We ran HLE17 on ordered Ba$_{0.25}$Sr$_{0.25}$Ca$_{0.5}$Se$_2$ (P422, no. 89) (in the BaSrCa$_2$Te$_8$ lattice) and found that its effective mass of electrons is 0.56 m₀. We ran N12 on KTlI$_2$ (R$\bar{3}$m, no. 166) (pressurized to 2 GPa) and found that its effective mass of electrons is 0.38 m₀. We ran r²SCAN+D3(BJ) on C$_4$H$_{12}$I$_4$N$_2$ (P$\bar{1}$, no. 2) (pressurized to 3 GPa) (remark: doubtful) and found that its effective mass of electrons is 1.15 m₀. We ran GGA-PBEsol on Sr$_3$Ge$_2$O$_7$ (I4/mmm, no. 139) (under uniaxial strain of +3% in the [110] direction, other dimensions fixed) and found that its effective mass of electrons is 0.33 m₀. When Y$_2$ScAlO$_6$ (R$\bar{3}$, no. 148) is calculated with TPSS, the effective mass of electrons is 0.84 m₀. We ran GGA-PBEsol on GeSiCSn (I2$_1$2$_1$2$_1$, no. 24) (under uniaxial strain of -1% in the [010] direction) (remark: doubtful: the gap is so narrow that the bands may be inverted) and found that its effective mass of electrons is 0.29 m₀. We ran GGA-PBEsol on hexagonal WO$_3$ (P6/mmm, no. 191) and found that its effective mass of electrons is 0.24 m₀. In experiments on WO3 (P21/c), the electron mass is 0.9 m_e (298 K, approximate value). We ran vdW-DF2 on BiSb$_3$P$_4$Te$_4$ (P1, no. 1) (remark: doubtful: it relaxed to a cell whose proportions differ from the given one's by over 8%) and found that its effective mass of electrons is 0.34 m₀. When C7H5Br2NO2 (P-1) is calculated with r²SCAN+D3(BJ) (remark: doubtful), the effective mass of electrons is 5.61 m₀. When K$_2$PbBr$_4$ (C2/m, no. 12) is calculated with GGA-PBEsol, the effective mass of electrons is 0.58 m₀. We ran GGA-PBEsol on β-NaC$_2$N$_3$ (in the AgC$_2$N$_3$ lattice) and found that its effective mass of electrons is 1.37 m₀. We ran GGA-PBEsol on Al$_2$TiO$_5$ (Pnnm, no. 58) (+3% biaxial strain in (010), no Poisson relaxation) and found that its effective mass of electrons is 2.16 m₀. We ran GGA-PBEsol on InGa3Al4N8 (R3m) and found that its effective mass of electrons is 0.25 m₀. We ran AK13 on ZrGeO4 (P4/nbm) (+2% biaxial strain in the (001) plane) (remark: doubtful) and found that its effective mass of electrons is 2.54 m₀. We ran GGA-PBEsol on NaO2Cl (Cmcm) (remark: doubtful) and found that its effective mass of electrons is 1.18 m₀. We ran r²SCAN+D3(BJ) on CsK$_2$Au$_3$Sb$_2$ (R$\bar{3}$m, no. 166) and found that its effective mass of electrons is 0.22 m₀. When cubic SnO$_2$ (Pa$\bar{3}$, no. 205) (+1.12% shear deformation between [110] and [001]) is calculated with GGA-PBEsol, the effective mass of electrons is 0.13 m₀. Experiment gives unstrained SnO2 (P42/mnm) an electron mass of 0.3 m_e (density-of-states). We ran HSE06+D3(BJ) on C$_5$H$_{12}$Cl$_2$N$_4$OZn (P$\bar{1}$, no. 2) and found that its effective mass of electrons is 3.09 m₀. We ran r²SCAN+D3(BJ) on CClF$_3$ (Cmc2$_1$, no. 36) (pressurized to 3 GPa) and found that its effective mass of electrons is 2.30 m₀. We ran GGA-PBEsol on BaCaMg4P4 (Cmme) and found that its effective mass of electrons is 0.27 m₀. When LaCsSeTe (R3m, no. 160) is calculated with r²SCAN, the effective mass of electrons is 0.58 m₀. When PbBi$_2$O$_6$ (P$\bar{3}$1m, no. 162) is calculated with GGA-PBEsol, the effective mass of electrons is 0.38 m₀. When LiGaC (P63/mmc) is calculated with LDA, the effective mass of electrons is 0.26 m₀. When C$_6$Cl$_4$S$_4$ (P2$_1$/c, no. 14) is calculated with rVV10, the effective mass of electrons is 1.51 m₀.